{"formula": "CoMoPt2", "sg": "Cmcm", "xc": "r2SCAN", "remark": "doubtful: it includes the strain energy of another functional's geometry", "energy of formation [eV/atom]": -0.2}